Within r²SCAN, Cs2PtH4 (P42/mnm) is found to have a principal component of the electric field gradient at the cesium site of 3.56 ×10²¹ V/m², a η of the EFG at Cs of 0.00, a Cs quadrupolar coupling constant CQ (absolute value) of 0.296 MHz and a highest ν_NQR(Cs) of 0.063 MHz.

Within r²SCAN, ScHf5Zr2 (Fmm2, No. 42) is found to have a bare intraband plasma frequency ħω_p of 3.52 eV, a minimum unscreened plasma energy over polarizations of 3.21 eV, a position of the lowest plasmon resonance of 16.42 eV, a solar absorptance of an opaque sample of 41 %, a daylight transmission at 10 nm thickness of 17 % and a bandwidth of hyperbolic dispersion of 0.00 eV.

Within r²SCAN, MgMn3Rh3P4 (P-6m2, No. 187) is found to have a plasma energy of 2.04 eV, a Fermi velocity vF (rms) of 2.27 ×10⁵ m/s, a figure of merit ρ0λ of 29.4 ×10⁻¹⁶ Ω m², a minimum plasma frequency of 1.88 eV, a largest intraband plasma frequency of 2.33 eV and a ρλ product along the best axis of 23.7 ×10⁻¹⁶ Ω m².

Within HSE, SrEuBr4 (P2/m, No. 10) is found to have a calculated smallest direct band-gap energy Eg,dir of 3.44 eV.

Within r2SCAN+U, Li2MnP2O7 (P21/c, No. 14) is found to have a me* (DOS) of 0.34 m_e, an effective conduction band density of states (300 K) of 4.9e+18 cm^-3, an energy distance to the next-lowest conduction band with the same spin orientation of 0.78 eV, an opposite-spin CB edge relative to the overall CB minimum of 0.42 eV, a hole mass of 13 m_e and a density of states effective mass of holes of 5.4 m_e.

Within r2SCAN + spin-orbit coupling, CsTaWO6 (Imma, No. 74) is found to have a r²SCAN bandgap including SOC of 3.13 eV. As measured, CsTaWO6 (defect pyrochlore, Fd-3m) has an optical gap of 3.8 eV (powder, undoped).

YFeCoSi2 (I-4m2, No. 119) was studied in r²SCAN, where its imaginary part of the interband dielectric function at 3 eV equals 13 and its imaginary part of the interband dielectric function at 5 eV equals 7.8.

Within r²SCAN, Ba2Zn4Sn3Bi (P-4m2) is found to have a formation energy of -0.46 eV per atom.

Within r²SCAN, Hf2Zr2C3 (C2/m, No. 12) is found to have a worst-axis resistivity scaling figure of merit ρ0 × λ of 37.7 ×10⁻¹⁶ Ω m².

Within r²SCAN, MgCoIr (Imma, No. 74) is found to have an imaginary part of the interband dielectric function at 0.5 eV of 47, an imaginary part of the interband dielectric function at 0.75 eV of 33, an imaginary part of the interband dielectric function at 1 eV of 31, an imaginary part of the interband dielectric function at 1.25 eV of 37, an imaginary part of the interband dielectric function at 1.5 eV of 34 and an imaginary part of the interband dielectric function at 2 eV of 25.

Within r²SCAN, Ni7PdPt3 (P1, No. 1) is found to have a Ni spin moment magnitude (with SOC) of 0.89 Bohr magnetons, a Pd spin moment magnitude (with SOC) of 0.27 Bohr magnetons, a Pt spin moment magnitude (with SOC) of 0.35 Bohr magnetons and a total ms (with SOC) of 6.97 μB per formula unit.

Co2Ni8Ge (C2/m, No. 12) was studied in r²SCAN, where its worst-axis resistivity scaling figure of merit ρ0 × λ equals 10.6 ×10⁻¹⁶ Ω m² and its transport spin polarisation equals 73 %.

Ba2ScPuO6 (Fm-3m, No. 225) was studied in r²SCAN, where its shear modulus equals 71.9 GPa, its Young's modulus (Y) equals 184 GPa, its negative ratio of transverse to axial strain equals 0.28, its calculated density equals 7.21 g/cm^3, its bulk modulus of elasticity equals 139 GPa and its universal elastic anisotropy index equals 0.04.

C10H12Co2N2O10 (P21/c, No. 14) was studied in r2SCAN+rVV10, where its hole effective mass along c equals 22 m_e.

Within r²SCAN, Ag7Au (Fm-3m, No. 225) is found to have a plasma energy of 8.82 eV, a Fermi velocity vF (rms) of 14.1 ×10⁵ m/s and a figure of merit ρ0λ of 9.15 ×10⁻¹⁶ Ω m².

Fe2Co3Pt3 (Pmmm, No. 47) was studied in r²SCAN, where its Fe spin moment magnitude (with SOC) equals 3.28 Bohr magnetons, its Pt spin moment magnitude (with SOC) equals 0.37 Bohr magnetons and its total ms (with SOC) equals 13.23 μB per formula unit.